HSE gives a 2D sheet of Bi4Te3Se3 a valence band maximum below the vacuum level of 6.05 eV.
HSE06@PBE gives a 2D sheet of AlBr3 (aluminium tribromide) [C2/m] (3 layers) a calculated energy band gap of 4.90 eV.